First-principles data

compound	case	method	remark	defect charge stable across the Ge bandgap [e]
H interstitial near the HfO2–Ge(001) interface	interface 2 (lower (001) face of Ge, against HfO2), 2.3 Å into the Ge, coordinated by 2 Ge in charge state +1 and by 1 Ge in charge state -1	TASK	one site in one model; shallow levels aren't counted; its depth differs with its charge	-1